With r²SCAN, we obtain for La3Rh6Bi5 (space group Pmmn) a ρλ figure of merit along the worst transport axis of 39.9 ×10⁻¹⁶ Ω m². With r²SCAN, we obtain for BaRu4Sb12 (space group Im-3) an imaginary part of the interband dielectric function at 3 eV of 25 and an imaginary part of the interband dielectric function at 5 eV of 9.6. With r2SCAN+U+rVV10, we obtain for Mn(H2SO4)2(HSO4)2 (space group P21/c) a bulk elastic modulus of 22 GPa. Calculations on Ag2CdSiTe2Se2 (space group Fmm2) with r2SCAN+rVV10 yield an elastic shear modulus of 13.3 GPa, a Young's modulus E of 36.6 GPa, a Poisson coefficient of 0.38, a mass density of 5.69 g/cm^3, an inverse volume compressibility of 51.2 GPa and a universal elastic anisotropy index of 0.68. With r2SCAN+U, we obtain for CoTi3Sn2(PO4)6 (space group P1) an elastic constant C45 of -0.4 GPa, an elastic constant C46 of -4.0 GPa and an elastic constant C56 of 4.3 GPa. Calculations on Ag3SF (space group P21/c) with r2SCAN shifted to the HSE06 gap yield a long-wavelength index of refraction of 2.86, a clamped-ion dielectric permittivity ε(∞) of 8.17, a real refractive index (589 nm) of 3.39, an optical birefringence (λ → ∞) of 0.220, a birefringence Δn at 589 nm of 0.410 and a direct absorption onset at α = 1 μm⁻¹ of 1.39 eV. Calculations on AmO2F2 (space group R-3m) with r2SCAN+rVV10 yield a splitting between the top valence band and the next same-spin band of 0.03 eV. With r²SCAN, we obtain for TiTaFe2Ir2Al2 (space group P-4m2) a magnitude of the Fe spin magnetic moment with spin-orbit coupling of 1.47 μ_B. With r2SCAN+rVV10 shifted to the HSE06 gap, we obtain for K3Bi2PuTe6 (space group C2/m) a long-wavelength index of refraction of 2.71, a clamped-ion dielectric permittivity ε(∞) of 7.34, a real refractive index (589 nm) of 2.97, an optical birefringence (λ → ∞) of 0.249, a birefringence Δn at 589 nm of 0.360 and a direct absorption onset at α = 1 μm⁻¹ of 2.75 eV. With r²SCAN, we obtain for LiMgPd2In2 (space group P-3m1) a reflectivity (450 nm) of 50 %, a reflectivity (550 nm) of 51 %, a reflectivity (633 nm) of 63 % and a reflectivity (650 nm) of 67 %. Calculations on Li8MnO6 (space group R-3) with r2SCAN+U yield a Nv at 300 K of 1.8e+20 per cm³, a splitting between the top valence band and the next same-spin band of 0.09 eV and an energy spacing ΔE between the α- and β-spin valence-band tops of 0.03 eV. Calculations on La2NiGeO6 (space group P21/c) with r2SCAN+U yield a bulk elastic modulus of 168 GPa.